{"compound": "baddeleyite-type hafnium dioxide", "system": "point defect Sn_Hf, isotropic average, with 1e20 neutral defects per cm³", "method": "HSE06 (partly with r²SCAN force constants) + T-matrix and Boltzmann transport", "remark": "the same calculation in r2SCAN missed its lab check; the host's anharmonic force constants fit less well than usual", "lattice thermal conductivity at 200 K [W/(m K)]": 19.2, "lattice thermal conductivity at 400 K [W/(m K)]": 9.07, "lattice thermal conductivity at 600 K [W/(m K)]": 6.15}
{"compound": "α-quartz silicon dioxide", "space_group": "P3221", "system": "V_Si–S_O pair, charge +2, atom: S with 3 O at 1.54 to 1.57 Å, part of the defect", "method": "PBEsol ΔSCF on r²SCAN geometries", "remark": "such values missed their lab check, which had only other elements; an unsure alignment", "core-level S 2p binding-energy shift (relative to S on O's site at charge 0) [eV]": 7.99}
{"compound": "bare W(110)", "system": "reaction [C5H4N]* + Hf(NMe2)4 → NMe2* + [C5H4N]Hf(NMe2)3* (Hf(NMe2)4 = tetrakis(dimethylamido)hafnium) at a full inhibitor layer of pyridine (bound by pyridine → C5H4N* + ½ H2; 4.7 per nm²), less one molecule per cell,, 1.48 nm² cell, gas at 10 Pa", "method": "transition-state theory on rev-vdW-DF2//r²SCAN+rVV10", "remark": "not checked against measurements; from a constrained structure, not a true saddle; the product can fall back, so it assumes a further step that takes 1 s; the true top may be higher; with estimated vibrations", "log10 of the net rate per site in s⁻¹, ignoring competing reactions (150 °C)": -17.1, "log10 of the net rate per site in s⁻¹, ignoring competing reactions (250 °C)": -17.6, "log10 of the net rate per site in s⁻¹, ignoring competing reactions (350 °C)": -17.9}
{"compound": "a-Ga-Zn-O (cation ratio Ga:Zn = 1:2)", "system": "O atom (neighbours Ga at 1.85 Å (which has 4 O), Ga at 1.90 Å (3 O), Zn at 1.94 Å (5 O); 3.06 Å from the defect) at an O vacancy (charge +1; the missing O was bonded to 1 Ga and 3 Zn; nearest metals Ga at 2.0 Å, Zn at 2.2 Å, Zn at 2.3 Å, Zn at 2.7 Å and Zn at 3.3 Å)", "method": "HSE06 on r²SCAN geometries", "remark": "not checked against measurements; a learned potential made the glass; this form is never the stable one in HSE06", "isotropic ¹⁷O hyperfine coupling [MHz]": -62.8, "principal ¹⁷O hyperfine value (smallest in size) [MHz]": -53.3, "principal ¹⁷O hyperfine value (middle in size) [MHz]": -53.3, "principal ¹⁷O hyperfine value (largest in size) [MHz]": -81.7}
{"compound": "aluminum-doped Hf0.5Zr0.5O2 in the polar Pca2_1 phase, Al on 6.25% of cation sites with compensating V_O on 1.56% of O sites", "system": "epitaxial constraint: polar phase (001), biaxial strain -3%, orientation of lowest energy for this phase, 1 SQS, Hf15Zr15Al2O63", "method": "HSE06 on r²SCAN+rVV10 geometries", "remark": "not checked against measurements", "energy relative to the polar Pca21 film [meV per formula unit]": -60.8}
{"compound": "gaseous Ru(MeCp)(dmpd)", "system": "dmpd: 2,4-dimethylpentadienyl", "method": "ωB97M-V//PBE0-D3(BJ)", "ground-state spin multiplicity": 1}
{"compound": "gaseous CrOF3", "system": "name: trifluorooxochromium", "method": "PBE0-D3(BJ)//ωB97X-D3(BJ)", "remark": "not checked against measurements; the double hybrid and the other functionals disagree", "vertical ionization energy [eV]": 11.85, "adiabatic ionization energy [eV]": 11.40, "vertical electron affinity [eV]": 3.24, "adiabatic electron affinity [eV]": 3.87, "anion vertical detachment energy [eV]": 4.51}
{"compound": "gaseous CdCl", "system": "name: cadmium monochloride", "method": "binary-encounter-Bethe (BEB) theory on Hartree-Fock orbitals with an ωB97M-V threshold", "remark": "not checked against measurements", "electron-impact ionization rate coefficient (Maxwellian electrons, kT = 2 eV) [m³/s]": 3.6e-16, "electron-impact ionization rate coefficient (Maxwellian electrons, kT = 3 eV) [m³/s]": 2.4e-15, "electron-impact ionization rate coefficient (Maxwellian electrons, kT = 5 eV) [m³/s]": 1.4e-14, "electron-impact ionization rate coefficient (Maxwellian electrons, kT = 10 eV) [m³/s]": 6.1e-14}
{"compound": "gas-phase fragmentation of SiH2FCl⁺ to F⁺ and neutral SiH2Cl", "method": "ωB97M-V//ωB97X-D3(BJ)", "remark": "not checked against measurements", "dissociation energy at 0 K [eV]": 12.49}
{"compound": "aqueous conversion of [TiO(OH)3]⁻ (tetrahedral, singlet) to [TiO(OH)3(H2O)]⁻ (trigonal bipyramidal, singlet)", "system": "any H2O consumed or released counted as liquid water", "method": "ωB97M-V/SMD//B3LYP-D4 with 12 explicit outer waters and a learned potential's vibrations", "remark": "not checked against measurements; unsure by about 10 kJ/mol", "standard Gibbs energy change at 25 °C [kJ/mol]": 17.0}
{"compound": "gaseous NH2⁻", "system": "anion of: amino radical", "method": "ωB97M-V//ωB97X-D3(BJ)", "ground-state spin multiplicity": 1}
{"compound": "dissociation of AsClBr⁻ into AsBr⁻ and Cl in the gas phase", "method": "ωB97M-V//ωB97X-D3(BJ)", "remark": "not checked against measurements; a ground state's spin is unsure", "dissociation energy at 0 K [eV]": 3.58}